tetragonal Ag4HfSe2S2 in P-421m, no. 113 / SevenNet-0 (machine-learned potential) / arithmetic mean of the Voigt and Reuss shear moduli 9.09 GPa / Young's modulus E in the Hill approximation 25.25 GPa / stiffness matrix element C11 64.04 GPa / stiffness matrix element C12 32.80 GPa / stiffness matrix element C13 29.27 GPa / stiffness matrix element C33 42.47 GPa